First-principles data

DFT-PBEsol predicts that Rb2AgTlF6 (C2/m) (+1% uniaxial strain along [100]) has a mean atomic volume of 18 Å³ per atom.
PET-MAD-S 1.6+D3(BJ) (machine-learned potential) predicts that In2Ga3Al3As8 (P3m1) (P3m1 order with 30% unlike pairs) has an E_f of -0.5 eV/atom.
BLYP gives PuTe (Pm-3m) an elastic stiffness coefficient c12 of 24.98 GPa, an elastic stiffness coefficient c44 of 16.27 GPa, a highest spin moment of any atom of 5.657 μB, a ν (Hill average) of 0.299, a v_L (polycrystal) of 2.674 km/s and a polycrystalline shear wave velocity of 1.431 km/s.
DFT-PBEsol predicts that Mg4Co (Ibam) has a calculated E_g of 0.0 eV.
EAM (force field) gives PtNi6Au (P4/mmm) (-2.25% biaxial strain in the (001) plane, other dimensions held) an E(ε) − E(0) of 16.09 meV per atom and an average in-plane normal stress (+ tensile, − compressive) of -10.29 GPa.
DFT-r2SCAN predicts that SrMg3SiN4 (Cm) has a bulk modulus K of 123 GPa.
r²SCAN-L predicts that SeOI2 (P2_1/c) (at 1 GPa) has an electron effective mass m* of 0.94 m₀.
DFT-r2SCAN gives Ir3Rh3Pt2Al8 (Fmm2) (Fmm2 order with 57% unlike pairs) a mean atomic volume of 14 Å³ per atom.
DFT-PBEsol predicts that CaCd (Fd-3m) has an E_f of -0.3 eV/atom.
PET-MAD-S 1.6 (machine-learned potential) gives ZrNbCAs (P-3m1) (P-3m1 order with 15% unlike pairs) a Debye temperature from elastic constants of 518.5 K.
SevenNet-0 (machine-learned potential) predicts that In3AlNP3 (Amm2) has an E_f of -0.1 eV/atom.
rVV10 gives 1T-NbTe2 (P-3m1) (-2.4% uniaxial strain along [11-20]) a N(E) within ~0.2 eV of E_F of 0.708 states/eV per atom, a Fermi-surface average of v_F of 4.192 10⁵ m/s, an E(ε) − E(0) of 4.117 meV per atom and a uniaxial stress (tension positive) of -1.999 GPa.
DFT-PBEsol predicts that LiFeHfSnO6 (R3) (on the lattice of LiFeHfTiO6) has a highest spin moment of any atom of 3.980 μB.
DFT-PBEsol predicts that Co2Pt2Rh3 (R3m) has a N(E) within ~0.2 eV of E_F of 1.421 states/eV per atom, a spin polarization near the Fermi level of -7.70 % and a highest spin moment of any atom of 1.824 μB.
DFT (LDA) predicts that ScTiNi2 (P4/mmm) (remark: doubtful: it includes the strain energy of another functional's geometry) has an E_f of -0.4 eV/atom.
DFT-r2SCAN gives PtPdCo6Si4 (Pm) a mean atomic volume of 12 Å³ per atom.